r²SCAN run on tetragonal indium antimonide (InSb) (space group P42/mnm) finished: formation energy = -0.18 eV per atom; vs observed: InSb (F-43m): formation enthalpy -7.44 kcal/mol (298 K)
GGA-PBE run on ZrO2 (space group P42/nmc) finished: density = 5.91 g/cm³, energy above competing phases = 36 meV/atom, cohesive energy = 7.53 eV/atom; vs observed: density 6.1 g/cm³ (tetragonal, high-temperature form); ZrO2 (phase not stated): cohesive energy 7.7 eV per atom (heat of atomization, solid oxide)
r²SCAN run on orthorhombic BaGa2Se4 (space group Cccm) finished: density = 4.78 g/cm³, energy above competing phases = -37 meV/atom, cohesive energy = 3.83 eV/atom; vs observed: density 4.78 g/cm³ (SrAl2Se4 type, directly measured density)
r²SCAN+D4 run on Hg3AlCl4 (space group P-1) finished: energy above competing phases = 5 meV/atom
r²SCAN run on tetragonal LiMnTe2 (space group I-42d) finished: volume = 30.5 Å³ per atom
r²SCAN run on K2Be2Ir2O9 (space group P-3m1) finished: calculated least direct gap = 0.31 eV
HSE run on hexagonal O3SbSc (space group P63mc) finished: calculated band gap = 3.80 eV
r²SCAN run on Sr2CoMnO6 (space group I4/mmm) finished: magnetic moment = 0.78 μB per atom